crystal, system, functional, remark, result
a single Al adatom on bare ZrN(100), -, transition-state theory on rev-vdW-DF2 with r2SCAN+rVV10's prefactor, the same calculation in r2SCAN+rVV10 missed its lab check on barriers; the program warned about an electronic state, jump rate per path along the easiest diffusion direction at 25 °C 1.8e-05 s⁻¹; jump rate per path along the easiest diffusion direction at 100 °C 0.062 s⁻¹; jump rate per path along the easiest diffusion direction at 250 °C 660 s⁻¹; jump rate per path along the easiest diffusion direction at 400 °C 110000 s⁻¹
"elementary step SiCl2SiCl3* → SiCl3* + SiCl2* over (Ni,Si)-terminated NiSi(010) indexed with b < a < c", -, RPBE//rev-vdW-DF2, the saddle has no imaginary mode on a rigid slab, activation barrier relative to the adsorbed reactant 0.46 eV
bixbyite indium oxide, "pair made of a Zn dopant on an In site and a Zn dopant on an In site, charge -1, spin 1/2, on the In site with 6 O at a mean 2.18 Å and the In site with 6 O at a mean 2.19 Å, about C1 symmetry, nucleus: In with 6 O at 2.14 to 2.21 Å, 3.97 Å from the atom with the most spin", PBEsol on HSE06 geometries, this charge is never the stable one, quadrupolar coupling constant CQ of ¹¹⁵In 158 MHz; spin-up minus spin-down electron count in the atom's Voronoi cell 0.001 electrons
amorphous phase of In-Ga-Zn-O with 2:3:1 cation stoichiometry, "O atom (bonded to 2 In and 2 Ga; to 2 In and 1 Ga without the defect; 2.81 Å from the defect) at an O vacancy with one H 2.5 Å away (charge -1; as H on metal; the missing O was bonded to 2 Ga and 1 Zn; the metals nearest to the vacant site are Ga at 1.4 Å, Zn at 1.6 Å, Ga at 2.9 Å, Ga at 3.4 Å and Zn at 3.4 Å)", LAK on r2SCAN geometries, "such values missed their lab check; a learned potential made the glass; metals trap two of the electrons, and in HSE06 such forms are almost never as stable as charge +1", ¹⁷O quadrupolar coupling constant C_Q -2.31 MHz